Calculated properties

ordered Mg$_{0.5}$Cd$_{0.5}$HOCl [P3m1]
functional: GW (G₀W₀@HSE06)
computed energy band gap: 5.82 eV

LaAgSi [I41md]
functional: HSE03
N(E) within ~0.2 eV of E$_{F}$: 0.605 states/eV per atom

Pb5Si3 [Amm2]
functional: r²SCAN
remark: without LO-TO splitting
highest Γ-point phonon frequency: 446 cm-1

CuPt$_{2}$ [P6$_{3}$/mmc]
functional: r²SCAN
intrinsic resistivity at 300 K: 6.8 μΩ cm

PtMo$_{2}$Ta [Ama2]
functional: r²SCAN
cell volume per atom: 16.1 Å³ per atom

RhLaAs [I4$_{1}$md], -0.75% isotropic strain within the (001) plane
functional: HSE06
frequency of the lowest Γ-point optical mode (negative values denote imaginary frequencies): 68.55 cm-1

ordered ZnSn$_{0.5}$Ge$_{0.5}$P$_{2}$ [I$\bar{4}$]
functional: GGA-PBEsol
computed energy band gap: 1.01 eV

ordered Si$_{0.5}$Ge$_{0.5}$O$_{2}$ [Cc], +0.8% isotropic strain within the (001) plane
functional: PET-OMat-S (machine-learned potential)
elastic strain energy: 0.502 meV atom⁻¹
average of the two in-plane principal stresses (tension taken as positive): 0.610 GPa

TaPtS3Se [P3m1]
functional: HSE06+D3(BJ)
remark: doubtful: the cell is unstable against strain in DFT
K$_{0}$: 60 GPa

AlLaCO [R$\bar{3}$m]
functional: HSE06
cell volume per atom: 15.3 Å³ per atom

Cu$_{3}$Hg$_{2}$ [C2/m]
functional: BEEF-vdW
N(E) within ~0.2 eV of E$_{F}$: 0.309 states/eV per atom

Fr$_{2}$PI$_{5}$ [I4mm]
functional: PET-MAD-S 1.6 (machine-learned potential)
Hill-averaged shear modulus G$_{H}$: 6.14 GPa
VRH-averaged elastic modulus E: 15.61 GPa
elastic constant C$_{11}$: 17.89 GPa
elastic constant C$_{12}$: 6.36 GPa
elastic constant C$_{13}$: 9.25 GPa
elastic constant C$_{33}$: 16.90 GPa